First-principles data

* orthorhombic Co1 Mn1 Ni1 Pt1 [Pmmm]: vdW-DF-C09 density of states at the Fermi level 1.010 states/eV per atom, mean Fermi velocity 2.843 10⁵ m/s, spin polarisation near the Fermi level 39.79 %, largest spin moment on one atom 2.640 μB
* monoclinic Ge2 Nb1 Si2 Ti3 [Pm], -1.5% biaxial strain in the (001) plane: r2SCAN+D3(BJ) density of states at the Fermi level 0.558 states/eV per atom
* Mg3Al4 [C2/m]: r2SCAN density of states at the Fermi level 0.362 states/eV per atom
* rock-salt zinc telluride: PBEsol density of states at the Fermi level 0.532 states/eV per atom, mean Fermi velocity 6.414 10⁵ m/s, shear modulus (Hill average) 23.28 GPa, Young's modulus (Hill average) 62.36 GPa, elastic constant C11 110.7 GPa, elastic constant C12 41.63 GPa; vs measured: ZnTe (F-43m): shear modulus = 23.5 GPa, Young's modulus = 61.1 GPa
* trigonal Bi1 Fe1 Mo1 P1 [P3m1], +3.38% shear strain between [0001] and [1-100]: PBE density of states at the Fermi level 1.065 states/eV per atom, mean Fermi velocity 2.162 10⁵ m/s, spin polarisation near the Fermi level -45.26 %, largest spin moment on one atom 1.190 μB
* monoclinic Ge2 Ni1 Pt5 Si2 [Cm], -2% biaxial strain in the (001) plane: PBEsol density of states at the Fermi level 0.342 states/eV per atom
* Br4 Fe1 Mn1, 2D form, +4% uniaxial strain in its plane, at right angles to a shortest lattice vector: PBEsol density of states at the Fermi level 0.868 states/eV per atom, spin polarisation near the Fermi level -100 %, largest spin moment on one atom 4.354 μB, energy relative to the unstrained cell 6.159 meV/atom, uniaxial stress, positive in tension 1.208 N/m
* Nb2S5 [Cmmm]: rSCAN density of states at the Fermi level 0.653 states/eV per atom
* θ-tantalum mononitride, -2.4% biaxial strain in the (0001) plane: PBEsol density of states at the Fermi level 0.030 states/eV per atom, energy relative to the unstrained cell 33.48 meV/atom, mean in-plane stress, positive in tension -21.90 GPa
* orthorhombic Cu2 Hf1 Zr1 [Pmma]: PBE (remark: doubtful: the k-mesh, or the interpolation on it, may be too coarse) density of states at the Fermi level 0.958 states/eV per atom
* tetragonal Cr1 Fe1 Tl1 Zn1 [P4mm]: PBE (remark: not the ground state; doubtful) density of states at the Fermi level 0.648 states/eV per atom, spin polarisation near the Fermi level -2.14 %
* rhombohedral Cu1 Ti1 [R-3m]: PBEsol density of states at the Fermi level 1.135 states/eV per atom, mean Fermi velocity 3.670 10⁵ m/s, energy relative to the P-6m2 structure 5.36 meV/atom
* monoclinic Ga3 In5 [C2/m]: LDA density of states at the Fermi level 0.400 states/eV per atom
* hexagonal Al1 Ti1 W1 [P-6m2]: PBEsol density of states at the Fermi level 0.456 states/eV per atom, mean Fermi velocity 5.019 10⁵ m/s
* rock-salt ZrN [Fm-3m]: PBE density of states at the Fermi level 0.346 states/eV per atom, mean Fermi velocity 10.00 10⁵ m/s
* hexagonal germanium monotelluride [P63/mmc]: PBEsol density of states at the Fermi level 0.164 states/eV per atom, mean Fermi velocity 6.167 10⁵ m/s, energy relative to the rocksalt structure 59.17 meV/atom
* monoclinic Ni1 Pd1 Si2 [P21], at 12 GPa: r2SCAN+rVV10+SOC density of states at the Fermi level 0.220 states/eV per atom
* rhombohedral Ga2 P1 Sb1 [R-3m]: BLYP density of states at the Fermi level 0.533 states/eV per atom, mean Fermi velocity 9.800 10⁵ m/s
* rhombohedral C2 Er1 V1 [R-3m], on the lattice of ErNbC2: r2SCAN (remark: doubtful: the cell isn't fully relaxed) density of states at the Fermi level 1.724 states/eV per atom, mean Fermi velocity 1.003 10⁵ m/s, spin polarisation near the Fermi level -90.38 %, largest spin moment on one atom 2.906 μB
* ZrMn [Cmmm], on the lattice of NbMn: rSCAN density of states at the Fermi level 1.256 states/eV per atom, mean Fermi velocity 4.161 10⁵ m/s, spin polarisation near the Fermi level -25.57 %, largest spin moment on one atom 2.614 μB
* tetragonal Ba1 Ca1 Nb1 O6 Ti1 [P4mm], at 10 GPa: PBE density of states at the Fermi level 0.201 states/eV per atom
* tetragonal Bi1 Pb1 Pd1 [I4mm], +1.5% biaxial strain in the (001) plane: r2SCAN density of states at the Fermi level 0.404 states/eV per atom, mean Fermi velocity 9.080 10⁵ m/s
* rhombohedral Cu1 O6 Sn2 Zn1 [R3]: PBE density of states at the Fermi level 0.486 states/eV per atom, spin polarisation near the Fermi level -100 %, largest spin moment on one atom 0.629 μB
* monoclinic Ag1 Hg1 Pd2 [C2/m], -1% biaxial strain in the (010) plane: PBEsol density of states at the Fermi level 0.455 states/eV per atom, energy relative to the unstrained cell 2.254 meV/atom, mean in-plane stress, positive in tension -2.313 GPa
* tetragonal BaNi2As2, +2.25% biaxial strain in the (001) plane: PBE density of states at the Fermi level 0.721 states/eV per atom
* trigonal As2 B1 Sc1 [P3m1]: LDA density of states at the Fermi level 0.628 states/eV per atom, mean Fermi velocity 2.579 10⁵ m/s
* tetragonal O6 Pb1 Ru2 Sn1 [P4/mmm]: PBEsol (remark: doubtful) density of states at the Fermi level 0.472 states/eV per atom, largest spin moment on one atom 0.843 μB
* trigonal Al1 Ga1 N1 Sb1 [P3m1]: LDA (VWN) density of states at the Fermi level 0.371 states/eV per atom
* hexagonal Mo3 N4 Nb1 [P-6m2]: PBE density of states at the Fermi level 0.323 states/eV per atom
* hexagonal indium(III) antimonide [P63/mmc]: PBE density of states at the Fermi level 0.559 states/eV per atom, mean Fermi velocity 8.332 10⁵ m/s, energy relative to the zinc blende structure 166.8 meV/atom
* hexagonal S1 Se1 Sn1 [P63mc], on the lattice of WSSe: LDA density of states at the Fermi level 0.558 states/eV per atom
* rhombohedral digallium triselenide [R-3c], at 2 GPa: r2SCAN density of states at the Fermi level 0.009 states/eV per atom